Cu2HgSnTe2Se2 in Fmm2 by r2SCAN meta-GGA => crystal density 6.51 g/cm3, formation energy ΔEcp relative to the most competing phases 32 meV per atom, cohesive energy per atom 2.88 eV atom⁻¹
TcPt8 in I4/mmm by r2SCAN meta-GGA => crystal density 20.12 g/cm3, formation energy ΔEcp relative to the most competing phases 6 meV per atom, cohesive energy per atom 5.82 eV atom⁻¹, electronic density of states at the Fermi level N(EF) 1.30 per eV per atom
Cu2CdSnTe2S2 in Fmm2, no. 42 by r²SCAN+rVV10 => crystal density 5.61 g/cm3, formation energy ΔEcp relative to the most competing phases 58 meV per atom, cohesive energy per atom 3.37 eV atom⁻¹
Ti32ON32 in P-43m, no. 215, no spin by r2SCAN meta-GGA => crystal density 5.36 g/cm3, cohesive energy per atom 6.59 eV atom⁻¹, electronic density of states at the Fermi level N(EF) 0.412 per eV per atom
Nb3Al in Cmcm, no. 63 by r2SCAN meta-GGA => crystal density 7.27 g/cm3, formation energy ΔEcp relative to the most competing phases 31 meV per atom, cohesive energy per atom 5.94 eV atom⁻¹, electronic density of states at the Fermi level N(EF) 0.48 per eV per atom [experiment: Nb3Al (A15, Pm-3n): density 7.3 g/cm³]
TlZnAsO4 in P2_1, no. 4 by r2SCAN meta-GGA => crystal density 6.02 g/cm3, formation energy ΔEcp relative to the most competing phases -31 meV per atom, cohesive energy per atom 3.97 eV atom⁻¹
SmAu2Zn9 in I4_1/amd, no. 141 by r2SCAN meta-GGA => crystal density 9.71 g/cm3, formation energy ΔEcp relative to the most competing phases -15 meV per atom, electronic density of states at the Fermi level N(EF) 0.24 per eV per atom
CuMg2GaSe4 in I-42m, no. 121 by r2SCAN meta-GGA => crystal density 4.30 g/cm3, formation energy ΔEcp relative to the most competing phases 30 meV per atom, cohesive energy per atom 3.53 eV atom⁻¹
MgNb2Al4 in I4/mmm, no. 139 by r2SCAN meta-GGA => crystal density 4.19 g/cm3, formation energy ΔEcp relative to the most competing phases 221 meV per atom, cohesive energy per atom 4.30 eV atom⁻¹, electronic density of states at the Fermi level N(EF) 0.44 per eV per atom
CaMn3(P2O7)2 in P2_1/c, no. 14 by r2SCAN meta-GGA => crystal density 3.53 g/cm3, formation energy ΔEcp relative to the most competing phases 9 meV per atom, cohesive energy per atom 5.46 eV atom⁻¹
Cu2ZnSnTe2Se2 in P1, no. 1 by r2SCAN meta-GGA => crystal density 5.83 g/cm3, formation energy ΔEcp relative to the most competing phases 31 meV per atom, cohesive energy per atom 3.13 eV atom⁻¹
Sr3ZnTa2O9 in P-3m1, no. 164 by r2SCAN meta-GGA => crystal density 7.13 g/cm3, formation energy ΔEcp relative to the most competing phases -11 meV per atom, cohesive energy per atom 6.32 eV atom⁻¹
SmNb2N4 in Pnma, no. 62 by r2SCAN meta-GGA => crystal density 7.72 g/cm3, formation energy ΔEcp relative to the most competing phases 65 meV per atom, electronic density of states at the Fermi level N(EF) 0.35 per eV per atom
Ni3GeS in Pmc21 by r2SCAN meta-GGA => crystal density 6.91 g/cm3, formation energy ΔEcp relative to the most competing phases 40 meV per atom, cohesive energy per atom 4.47 eV atom⁻¹, electronic density of states at the Fermi level N(EF) 0.49 per eV per atom
Al2MoO6 in P4_2/mnm, no. 136 by r2SCAN meta-GGA => crystal density 4.74 g/cm3, formation energy ΔEcp relative to the most competing phases 58 meV per atom, cohesive energy per atom 6.03 eV atom⁻¹
Cs2CoO3 in Cmce, no. 64 by r²SCAN+U => crystal density 4.76 g/cm3, formation energy ΔEcp relative to the most competing phases -17 meV per atom